Calculated properties

According to PBEsol, the (11-20) surface of Al2AsSb (R3m) (6.3 Å film) has a surface energy of 0.7 J/m^2.

According to PET-OMat-S (machine-learned potential), the point defect Au<sub>Pt</sub> in Al<sub>3</sub>NiPtCo (C2/m, no. 12) (1 of 4 replaced) has a substitutional energy of 1.5 eV.

At the MACE-MPA-0 (machine-learned potential) level, Sc3HfZr2FeTe2 (Pm) shows an incompressibility of 76 GPa.

According to PBEsol, a FeNbSb half-Heusler(110) slab (t<sub>film</sub> = 10.4 Å) has a work function φ of 4.2 eV.

According to HSEsol, Fe<sub>3</sub>Li<sub>3</sub>TeO<sub>8</sub> (R-3m, no. 166) has a largest on-site spin moment of 3.887 Bohr magnetons.

At the PBEsol level, a Nb<sub>3</sub>CN<sub>2</sub>(010) slab (Immm, no. 71) (t<sub>film</sub> = 4.4 Å) shows a density of states within about 0.2 eV of the Fermi energy of 0.572 states/eV per atom.

At the PET-OMAD-S (machine-learned potential) level, a CrB-type NiB(001) slab (t<sub>film</sub> = 10.4 Å) shows a surface energy of 2.6 J/m^2.

At the PBEsol level, a Pt<sub>2</sub>TaSc(010) slab (Amm2, no. 38) (t<sub>film</sub> = 4.4 Å) shows a surface energy of 2.1 J/m^2.

According to PBE, the point defect Cd<sub>Al</sub> (site 1 of 2) in Al<sub>2</sub>InScO<sub>6</sub> (R3, no. 146) (1 of 8 replaced) has a largest on-site spin moment of 0.084 Bohr magnetons.

According to rev-vdW-DF2, a sheet of r-BN (R3m) (1 layer) has a formation enthalpy of -1.3 eV atom⁻¹.

At the SCAN level, Ti<sub>3</sub>HfC<sub>2</sub>N<sub>2</sub> (Pmm2, no. 25) shows a density of states within about 0.4 eV of the Fermi energy of 0.254 states/eV per atom.

According to PBE, Ge5SiN8 (I-4) has an a of 6.830 Å and a unit cell dimension c of 6.768 Å.